Simulation summary

B4PBiSb2 (space group Pmm2, orthorhombic) by PET-MAD-S 1.6 (machine-learned potential) → bulk modulus B0 109 GPa